Computed values

According to LAK + Boltzmann transport with a constant mean free path, NbS (P-6m2) (r2SCAN structure) (remark: not checked against measurements) has a Δρ_⊥/ρ_0 (orbital, averaged over three axes, Bλ = 100 T·nm) of 0.38 %, a Δρ_⊥/ρ_0 (orbital, averaged over three axes, Bλ = 1000 T·nm) of 17 %, a three-axis-averaged longitudinal orbital magnetoresistance at Bλ = 100 T·nm of 0.21 % and a three-axis-averaged longitudinal orbital magnetoresistance at Bλ = 1000 T·nm of 11 %.
At the ωB97M-V//r2SCAN+rVV10 level, the reaction Ru(tmm)(CO)3 → Ru(tmm)(CO)2* + CO (Ru(tmm)(CO)3 = tricarbonyl(trimethylenemethane)ruthenium) at a full inhibitor layer of acetic acid (bound by AcOH + OH* → C2H3O2* + H2O; 5.4 per nm²) on amorphous Al2O3 with 7.2 OH/nm² (simulation cell cross-section 1.11 nm²) (remark: not checked against measurements; a surface atom is drawn up, over an unknown barrier; one patch of a glass that a learned potential made; the reference layer relaxed to a lower form; the slab has a lower form) shows an E(adsorbed products) − E(separated reactants) of 1.45 eV and a reaction energy from the separated reactants to the separated products of 1.62 eV.
According to LAK on r2SCAN geometries, a Zn atom (bonded to 4 O; 2.72 Å from the defect) at an O vacancy (charge +2; the missing O was bonded to 3 In; nearest metals In at 2.2 Å, In at 2.5 Å, Ga at 2.7 Å, Zn at 2.7 Å and Zn at 2.8 Å) in amorphous phase of In-Ga-Zn-O with 2:1:1 cation stoichiometry (remark: such values missed their lab check; a learned potential made the glass; includes a lasting rearrangement of the glass) has a ⁶⁷Zn C_Q of 28.1 MHz.
At the LAK + defect scattering theory level, a substitutional lead dopant (PbAl) in Al (#225) shows a Δρ_0/c in the dilute limit of 1.02 μΩ cm per at.%.
According to ωB97M-V//ωB97X-D3(BJ), gaseous In(allyl) (name: (allyl)indium) (remark: not checked against measurements) has a vertical electron detachment energy of the anion of 0.32 eV.
According to r2SCAN+rVV10, a 6-atom titanium nucleus on clean θ-TaN(0001) (Ta-terminated) (lowest-energy structure found, unreacted with the surface) (remark: this method missed its lab check; a larger cell may hold a lower, longer shape; the program warned about an electronic state; the slab's magnetism may be an artefact) has a binding energy per atom relative to isolated adatoms (positive = bound) of -0.15 eV, a detachment energy of one atom to an isolated adatom of -0.26 eV, a formation energy per atom relative to the bulk metal of -0.20 eV, a per-atom atomization energy of the supported cluster, to free atoms and the bare surface of 5.08 eV, an energy required to break up into separate 4- and 2-atom clusters on the surface of 0.18 eV and an energy required to break up into separate 3- and 3-atom clusters on the surface of -0.38 eV.
At the r2SCAN + T-matrix level, As on O's site in alpha-Ga2O3 (R-3c) (charge -1) (remark: not checked against measurements; the defect's scattering is probably a little low; a weak resonance can come from the cell's size) shows a resonant frequency of phonon–defect scattering of 2.0 THz.
According to harmonic transition-state theory on r2SCAN+rVV10//rev-vdW-DF2, the reaction cyclo[CH(SiH)CHCHCHCH]* → (Cp)* + SiH* on Si-terminated Mo3Si(110) (remark: the same calculation in rev-vdW-DF2 missed its lab check on barriers) has a log10 of the forward rate coefficient in s⁻¹ at 200 °C of 6.1, a log10 of the forward rate coefficient in s⁻¹ at 300 °C of 7.2, a log10 of the forward rate coefficient in s⁻¹ at 400 °C of 8.0 and a log10 of the reverse rate constant in s⁻¹ at 300 °C, per site at unit coverages of 5.6.